Formula, Symmetry, Theory, Result
Sc6SbAs2Se3, C2/m, r²SCAN, elastic modulus c46 -8.7 GPa
SrCo2Br6, C2/c, r²SCAN+U+rVV10, Co–Br nearest-neighbor distance 2.37 Å; Sr–Br nearest-neighbor distance 3.02 Å